{"compound": "amorphous oxide with a metal composition of In:Ga:Zn = 1:3:2", "system": "Ga atom (bonded to 6 O; to 4 O without the defect; 3.80 Å from the defect) at interstitial H (charge -1; as H on metal; nearest metals In at 1.7 Å, Zn at 1.9 Å, Ga at 2.3 Å, Ga at 2.9 Å and In at 3.3 Å)", "method": "DFT-r2SCAN", "remark": "such values missed their lab check; a learned potential made the glass; usually not the lowest form at this charge", "C_Q (e²qQ/h) of ⁷¹Ga [MHz]": 26.1, "quadrupolar asymmetry parameter η_Q": 0.76}
{"compound": "amorphous InGaZnO4 generated with a cooling rate of 270 K/ps", "system": "Ga atom (bonded to 4 O; to 5 O without the defect; 2.35 Å from the defect) at an O vacancy holding one H (charge +1; as H on metal; the missing O was bonded to 2 In and 2 Ga; nearest metals Ga at 1.8 Å, In at 2.1 Å, Ga at 2.3 Å, In at 2.5 Å and In at 3.6 Å)", "method": "HSE06 on r2SCAN geometries", "remark": "such values missed their lab check; a learned potential made the glass", "C_Q (e²qQ/h) of ⁷¹Ga [MHz]": -14.5}